Q: What does rev-vdW-DF2 give for In2Ga2TeS5 [Cm]?
A: The optical transition energy (median) is 4.624 eV, the formation energy referenced to the Cmc21 phases of InGaS$_3$ and InGaTe$_3$ is 13.99 meV per atom and the hole eff. mass (directional harmonic avg.) is 0.489 m_e.

Q: What does rSCAN give for MoSiGe [P3212]?
A: The optical transition energy (median) is 2.617 eV and the formation energy referenced to the P6222 phases of MoSi$_2$ and MoGe$_2$ is 30.61 meV per atom.

Task: estimate the HSE06 result for tetragonal PbTiO$_3$ [P4mm].
Answer: optical transition energy (median) 8.008 eV

Q: What does r2SCAN give for a hafnium-for-germanium substitution in Ge$_3$Si$_3$N$_8$ [P$\bar{6}$] (1/6 substitution)?
A: The optical transition energy (median) is 9.358 eV.

Q: What does sX-LDA give for Ca$_4$BiTe$_2$Br [Cccm]?
A: The optical transition energy (median) is 4.567 eV.

Q: What does HSE06 give for Ge$_2$Mg$_2$S$_3$Te [Cm]?
A: The optical transition energy (median) is 4.350 eV.

Q: What does PBEsol give for Ga5BAs6 [Pm]?
A: The optical transition energy (median) is 3.806 eV.

Q: What does HSE06 give for RbCsAu$_4$P$_2$ [F222]?
A: The optical transition energy (median) is 3.561 eV.

Q: What does HSEsol give for LaYLu$_2$O$_6$ [Pmn2$_1$]?
A: The optical transition energy (median) is 10.32 eV.

Q: What does HSE06 give for La$_2$BiSbO$_8$ [C2]?
A: The optical transition energy (median) is 9.991 eV and the formation energy referenced to the C2/c phases of LaBiO$_4$ and LaSbO$_4$ is 6.317 meV per atom.

Q: What does HSE06 give for TeSeO4 [Ima2]?
A: The optical transition energy (median) is 7.787 eV.

Q: What does B1WC give for Al$_6$N$_5$P [R3]?
A: The optical transition energy (median) is 8.400 eV.

Q: What does HSE06 give for SnC6Si [I-4]?
A: The optical transition energy (median) is 8.350 eV.

Q: What does HSEsol give for Zn$_2$SnSeS$_3$ [Cm]?
A: The optical transition energy (median) is 6.618 eV.

Q: What does HSE06 give for Ba$_3$PdO$_4$ [I4/mmm]?
A: The optical transition energy (median) is 8.581 eV.

Task: estimate the HSE06+BSE result for Si$_2$As$_2$O [Cmc2$_1$].
Answer: optical transition energy (median) 4.524 eV

Q: What does r2SCAN give for a zinc-for-cadmium substitution in Li$_2$CdGeO$_4$ [Pmn2$_1$] (1/4 substitution)?
A: The optical transition energy (median) is 10.19 eV.

Task: estimate the r2SCAN result for RbNa$_5$As$_2$ [P3m1].
Answer: optical transition energy (median) 2.950 eV

Task: estimate the HSE06 result for Bi$_4$SiGeO$_{10}$ [Cm].
Answer: optical transition energy (median) 8.258 eV

Q: What does HSE12 give for In$_2$AlAsSb$_2$ [P1]?
A: The optical transition energy (median) is 4.082 eV.

Task: estimate the r2SCAN result for a barium-for-strontium substitution in SrSnO$_3$ [Imma] (25% Ba substitution).
Answer: optical transition energy (median) 9.425 eV

Task: estimate the r2SCAN result for Ba$_2$N$_6$BrCl [Pm].
Answer: optical transition energy (median) 8.203 eV and formation energy referenced to the P21/m phases of BaN$_3$Cl and BaN$_3$Br 3.991 meV per atom

Task: estimate the HSE06 result for Sr2TeSeV4O16 [C2/m].
Answer: optical transition energy (median) 6.859 eV

Q: What does PBEsol give for a neutral missing oxygen atom in Na$_2$TlNbO$_4$ [I$\bar{4}$2m] (periodic cell with 32 atoms)?
A: The optical transition energy (median) is 5.852 eV.